DFT results

compound  symmetry  system  theory  remark  result
Zr2Ru3In  P4/mmm  -  PET-MAD-S 1.6 (machine-learned potential)  -  shear modulus (Hill average) 78.06 GPa; Young's modulus (Hill average) 200.0 GPa; elastic constant C11 315.9 GPa; elastic constant C12 82.94 GPa; elastic constant C13 67.22 GPa; elastic constant C33 304.3 GPa
trigonal AlGa2BAs4  P3m1  -  PET-OMat-S (machine-learned potential)  -  volume 21.2 Å³ per atom
PdCo8  I4/mmm  -  PET-OMat-S (machine-learned potential)  -  volume 11.4 Å³ per atom
rhombohedral CaSb2SnO6  R3  [1-100], [0001] shear strain component = +1.5%  DFT-PBEsol  without LO-TO splitting  top optical phonon 660 cm⁻¹
tetragonal ordered GaAs0.25P0.25Sb0.5  I-4  uniaxially strained by +1.5% along [100]  DFT-HSE06  -  calculated smallest direct gap 1.150 eV; energy relative to the unstrained cell 1.402 meV/atom; uniaxial stress, positive in tension 1.212 GPa
monoclinic Al2PdCuHf2  C2/m  -  DFT-PBEsol  -  lowest optical phonon at the zone centre (negative if imaginary) 84.86 cm⁻¹
monoclinic ordered Sr0.5Ca0.5PbTe0.5S1.5  Pm  -  r2SCAN-L  -  energy of formation -1.39 eV per atom
orthorhombic InScYN3  Imm2  -0.5% equibiaxial strain in (001)  mTASK  -  calculated band gap 2.25 eV